When sodium diffusing by the vacancy mechanism in MoC (space group P$\bar{6}$m2) (Mo-site substitutional–vacancy pair, vacancy also on the Mo site) is calculated with DFT-r2SCAN, the Bader charge of Na (at the transition state) is 0.76 e, the magnetic moment of Na (at the transition state) is 0 μB, the relaxation volume (at the transition state) is 1.1 Å³, the shortest Na-C distance (at the transition state) is 2.22 Å and the shortest Na-Mo distance (at the transition state) is 2.48 Å.
We ran DFT-r2SCAN on Na migration by the interstitial mechanism in W2C (space group P-31m) and found that its Bader charge of Na (at the transition state) is 0.68 e, its magnetic moment of Na (at the transition state) is 0 μB, its relaxation volume (at the transition state) is 15.3 Å³, its shortest Na-W distance (at the transition state) is 2.29 Å and its shortest Na-C distance (at the transition state) is 2.42 Å.